AlPt5 (space group Cmmm, orthorhombic), Au_Pt (site 1 of 3), 1 in 30
functional: r²SCAN
lattice constant a: 3.897 Å
lattice constant b: 11.74 Å
lattice constant c: 3.932 Å
mean distance from the doped site to its 12 nearest neighbours: 2.765 Å
change in volume per atom: 0.399 %

InB3P2As2 (space group Amm2), Cd substituting for In, 16.7% Cd
functional: r²SCAN
lattice constant a: 3.469 Å
lattice constant b: 7.196 Å
lattice constant c: 10.32 Å
mean distance from the doped site to its 4 nearest neighbours: 2.392 Å
change in volume per atom: -0.498 %

Sc2MgGe2 (space group P4/mbm, tetragonal)
functional: r²SCAN
lattice constant a: 6.968 Å
lattice constant c: 3.974 Å
density: 4.467 g/cm³
mean distance to the nearest neighbour: 2.652 Å
shortest distance between two atoms: 2.471 Å

Ir3Cr (space group Pm-3m, cubic), Pt_Cr, 11.1% Pt
functional: r²SCAN
lattice constant a: 3.815 Å
mean distance from the doped site to its 12 nearest neighbours: 2.727 Å
change in volume per atom: 0.713 %

L12 Pd3Ti, Pt_Pd, 4.17% Pt
functional: r²SCAN
lattice constant a: 3.894 Å
mean distance from the doped site to its 12 nearest neighbours: 2.754 Å
change in volume per atom: 0.096 %

rock-salt InAs (space group Fm-3m), Hf substituting for In, 1 in 16
functional: r²SCAN
lattice constant a: 5.679 Å
mean distance from the doped site to its 6 nearest neighbours: 2.756 Å
change in volume per atom: -0.266 %

La5Sn3O (space group P63/mcm)
functional: GGA-PBEsol
lattice constant a: 9.363 Å
lattice constant c: 6.613 Å

La4SbTe3 (space group C2/m, monoclinic)
functional: GGA-PBEsol
lattice constant a: 7.869 Å
lattice constant b: 4.527 Å
lattice constant c: 15.01 Å
density: 6.690 g/cm³
mean distance to the nearest neighbour: 3.192 Å
mean distance from Sb to its 6 nearest neighbours: 3.182 Å

Zn5Mg3S7Se (space group P3m1, trigonal), Cd_Zn (site 5 of 5), 1 in 15
functional: r²SCAN
lattice constant a: 3.919 Å
lattice constant c: 25.60 Å
mean distance from the doped site to its 4 nearest neighbours: 2.532 Å
change in volume per atom: 1.063 %

Al9Cu2Pt4 (space group P3m1, trigonal)
functional: r²SCAN
lattice constant a: 4.207 Å
lattice constant c: 15.26 Å

V2Sc2GeSi (space group P4mm, tetragonal), As_Ge, 1 in 4
functional: r²SCAN
lattice constant a: 3.733 Å
lattice constant c: 7.205 Å
mean distance from the doped site to its 9 nearest neighbours: 2.701 Å
change in volume per atom: -0.334 %

Pb3Sn3S2Se4 (space group P-3m1), Sb substituting for Sn (site 1 of 2), 1 in 12
functional: r²SCAN
lattice constant a: 4.264 Å
lattice constant c: 21.04 Å
mean distance from the doped site to its 6 nearest neighbours: 2.957 Å
change in volume per atom: 0.504 %